Simulation summary

crystal, space group, system, theory, remark, result
Mn2CuGe, P4/mmm, "neutral germanium vacancy (VGe), 32-atom simulation cell", DFT-r2SCAN, doubtful, net spin moment of the cell 57.73 μB
Zr6RuSe2, P-62m, -, PET-OMat-S (machine-learned potential), -, elastic constant C44 61.67 GPa; highest zone-centre vibration of the computed cell 226.9 cm⁻¹; Poisson's ratio (Hill average) 0.300; longitudinal speed of sound in a polycrystal 4.985 km/s; transverse speed of sound in a polycrystal 2.664 km/s; elastic Debye temperature 326.2 K
YGa3Al2, P-3m1, "(11-20) surface, slab thickness = 4.5 Å", DFT-HSE06, -, calculated band gap 0.0 eV
In4P3As, P3m1, "(11-20) surface, slab thickness = 8.4 Å", DFT-HSE06, -, surface energy 0.5 J/m2
Sc3BC3, P4/mmm, "(110) surface, slab thickness = 11.7 Å", DFT-r2SCAN, -, work function 3.7 eV
Nb6CoRh, Pm-3, -, MS0, -, density of states within about 0.4 eV of the Fermi level 0.884 states/eV per atom
L10 AuCu, P4/mmm, "antimony-on-gold substitution (SbAu), on 1 of 16 sublattice sites", BEEF-vdW, doubtful: it includes the strain energy of another functional's geometry, substitution energy 0.3 eV
AgSbS2, P4mm, "(100) surface, slab thickness = 11.0 Å", DFT-PBEsol, -, ionization potential 4.8 eV
Ti3Pd7, C2/m, -, DFT-PBEsol, without LO-TO splitting, highest zone-center phonon 247 cm-1
Na2PbMnCl6, R3, "neutral sodium vacancy (VNa) (site 1 of 2), 30-atom simulation cell", DFT-HSE06, -, calculated widest gap near the Fermi level 2.069 eV; calculated gap between filled and empty levels 1.275 eV; net spin moment of the cell 14 μB; largest spin moment on one atom 4.627 μB
PtTeCl2, P-1, -, TASK, doubtful, hole mass (harmonic mean over directions) 1.377 m_e
MgMoF6, R-3, "neutral magnesium vacancy (VMg), 32-atom simulation cell", DFT-r2SCAN, doubtful: it relaxed to a cell whose proportions differ from the given one's by over 8%, density of states within about 0.4 eV of the Fermi level 0.259 states/eV per atom; spin polarisation near the Fermi level 99.74 %; net spin moment of the cell 6 μB; largest spin moment on one atom 1.302 μB
GeBi2S4, R-3m, "two-dimensional structure, 2 layers thick", DFT (LDA), -, electron affinity 5.6 eV
MoPtPdNi, P4mm, -, DFT-r2SCAN, -, calculated band gap 0.0 eV
AgCN4H4, P-1, "neutral hydrogen self-interstitial (H_i), 40-atom simulation cell", TASK, -, net spin moment of the cell 1 μB
hexagonal Y2O3, P-3m1, "ruthenium-on-yttrium substitution (RuY), on 1 of 12 sublattice sites", DFT-r2SCAN, -, lattice constant a 3.621 Å; lattice constant c 5.862 Å; mean distance from the doped site to its 7 nearest neighbours 2.330 Å; change in volume per atom -1.675 %